Simulation summary

With LAK on r2SCAN geometries, we obtain for rutile GeO$_2$ (P42/mnm) with Ta at 4.17% of the Ge positions and a dopant density of 1.5 × 10²¹ /cm³ (neutral dopants on a regular lattice, r2SCAN cell of the dopant-free crystal, SOC off) (remark: not checked against measurements) a mean energy of the second-lowest majority-spin Ta d level in the conduction band above the valence band edge of 5.16 eV, an E$_{min}$ − E$_{VBM}$ of the second-lowest majority-spin Ta d level in the conduction band of 4.77 eV, an upper edge of the second-lowest majority-spin tantalum d level in the conduction band above the valence-band maximum of 5.46 eV, a fractional occupancy of the second-lowest Ta d-derived level in the conduction band, majority spin of 0.0 % and a percentage of the second-lowest majority-spin Ta d level in the conduction band residing on the Ta atom of 63 %.